DFT results

r2SCAN with half a core hole predicts that an O atom (neighbours In at 2.02 Å (which has 4 O), In at 2.10 Å (5 O), In at 2.12 Å (6 O); 3.16 Å from the defect) at an O vacancy (charge +2; the missing O was bonded to 2 In and 1 Ga; nearest metals Ga at 2.1 Å, In at 2.5 Å, In at 2.7 Å, In at 3.1 Å and In at 3.2 Å) in amorphous In-Ga-O with In:Ga = 3:1 (remark: such values missed their lab check; a learned potential made the glass) has a shift in the O K-edge absorption threshold with respect to the same atom without the defect of -0.55 eV and a shift of the intensity-weighted mean energy of the O K-edge absorption vs. the same atom with the defect absent of 0.04 eV.

transition-state theory with Eckart tunneling on PW6B95-D3(BJ)//ωB97X-D3(BJ) predicts that the gas-phase silylation Ni(CH2CHCH2)Cp + SiHCl3 → Ni(SiCl3)Cp + CH3CHCH2 (remark: not checked against measurements; part of the path wasn't followed, so the barrier may be higher; needs a change of spin, so may be far slower) has a log10 of the high-pressure-limit rate constant (cm³ molecule⁻¹ s⁻¹) for the singlet pathway at 100 °C of -23.3, a log10 of the high-pressure-limit rate constant (cm³ molecule⁻¹ s⁻¹) for the singlet pathway at 200 °C of -21.5, a log10 of the high-pressure-limit rate constant (cm³ molecule⁻¹ s⁻¹) for the singlet pathway at 300 °C of -20.3 and a log10 of the high-pressure-limit rate constant (cm³ molecule⁻¹ s⁻¹) for the singlet pathway at 400 °C of -19.5.